- Si, substitutional Ni, charge -1, spin 1/2, about Cs symmetry, nucleus: Si with 4 Si at 2.36 to 2.39 Å, 3.86 Å from the atom with the most spin, mean of 2 alike: DD-PBE0 on HSE06 geometries (remark: not the lowest state that a search found; the ground state is unsure; the isotropic part lacks core polarization) isotropic ²⁹Si hyperfine coupling a 3.94 MHz, axial ²⁹Si hyperfine coupling b (A∥ = a + 2b) 0.45 MHz